## Ru adatom on a freestanding 2H-WS₂ monolayer
rev-vdW-DF2 results
lowest-energy charge state for a mid-gap Fermi level: 0.00 e